At the DFT (PBE) level, the neutral Co_Al defect (site 2 of 2) in TiCo3Al2 in Pmma, orthorhombic (24-atom cell, from the pure elements) shows a defect formation energy of 1.7 eV.
According to DFT (r2SCAN), a neutral Al interstitial in In2AlAs3 in I-4m2 (30-atom cell, from the pure elements) has a defect formation energy of 3.4 eV.
At the RPBE level, In4Y2ScAlN8 in P3m1, trigonal shows a mh* (harmonic average over directions) of 0.601 m₀.
According to optB88-vdW, the neutral V_O defect (site 4 of 6) in ordered Ga1.5Al0.5O3 in Cm, monoclinic (30-atom cell, from the pure elements) (remark: doubtful: it includes the strain energy of another functional's geometry) has a defect formation energy of 6.2 eV.